At the r2SCAN level, Na9Ni7Al12O36 in Amm2 shows a heat of formation of -2.2 eV atom⁻¹. At the r2SCAN level, Ti2LiNaH2F12 in C2/c shows a heat of formation of -3.1 eV atom⁻¹. According to r2SCAN, AlMgSr2N3 in P2_12_12_1 has a heat of formation of -0.9 eV atom⁻¹. According to r2SCAN, Nb2CoN3 in P-62m has a heat of formation of -0.9 eV atom⁻¹. At the r2SCAN level, CdGeMoO6 in P3 shows a heat of formation of -1.8 eV atom⁻¹. At the r2SCAN level, Sr3BiMnFeSb2O12 in Cc shows a heat of formation of -2.2 eV atom⁻¹. According to r2SCAN+rVV10, AuCu4PO4 in P-1 has a heat of formation of -1.1 eV atom⁻¹. According to r2SCAN+rVV10, SnFeMnSe3 in R3m has a heat of formation of -0.5 eV atom⁻¹. At the r2SCAN level, CuGe3 in R-3m shows a heat of formation of 0.0 eV atom⁻¹. According to HSE06+D3, CmPS3 in P2_1/m has a heat of formation of -1.2 eV atom⁻¹. At the r2SCAN level, GaPtHfLi in F-43m shows a heat of formation of -0.9 eV atom⁻¹. According to r2SCAN, In2Li3Se4F in Cmc2_1 has a heat of formation of -1.4 eV atom⁻¹. According to r2SCAN+U, Mo3TcO12 in P1 has a heat of formation of -1.8 eV atom⁻¹. At the r2SCAN level, Y2Si5 in P1 shows a heat of formation of -0.5 eV atom⁻¹. According to r2SCAN, ZnAg3O2 in P-4m2 has a heat of formation of -0.5 eV atom⁻¹. At the r2SCAN+U level, MoMnF5 in P1 shows a heat of formation of -2.8 eV atom⁻¹. At the r2SCAN level, IrLi2TeSe5 in P2_1/c shows a heat of formation of -0.6 eV atom⁻¹. According to r2SCAN, Ni4VTa in P4/mmm has a heat of formation of -0.2 eV atom⁻¹. At the r2SCAN+rVV10 level, Mn3MgCu2O8 in P4_332 shows a heat of formation of -1.9 eV atom⁻¹. At the r2SCAN+rVV10 level, CdHgO2 in Pnnm shows a heat of formation of -0.8 eV atom⁻¹. At the r2SCAN+rVV10 level, LaMgGaTe4 in Pnma shows a heat of formation of -1.0 eV atom⁻¹. According to r2SCAN+rVV10, Bi2TaTi in P2_1/m has a heat of formation of 0.0 eV atom⁻¹. According to r2SCAN, RuSr3O5 in P6_3/mmc has a heat of formation of -2.2 eV atom⁻¹. At the r2SCAN+rVV10 level, MoGe4P4 in P-1 shows a heat of formation of -0.1 eV atom⁻¹. At the r2SCAN level, GaGdO2 in P2_1/m shows a heat of formation of -2.5 eV atom⁻¹. At the r2SCAN level, ScAsO4 in P2/c shows a heat of formation of -2.4 eV atom⁻¹. At the r2SCAN level, Co4Mg3Ge3 in Cmcm shows a heat of formation of -0.2 eV atom⁻¹. At the HSE06 level, AlGaZnAs2S in Pmn2_1 shows a heat of formation of -0.7 eV atom⁻¹. According to r2SCAN, La3Ca2Ge5 in C222_1 has a heat of formation of -0.9 eV atom⁻¹. According to r2SCAN, WRu in Pmma has a heat of formation of 0.1 eV atom⁻¹. At the r2SCAN level, Ti7Rb6Te14 in R3 shows a heat of formation of -1.0 eV atom⁻¹. According to r2SCAN, ZnBaSbTe4 in P2_1/c has a heat of formation of -0.8 eV atom⁻¹.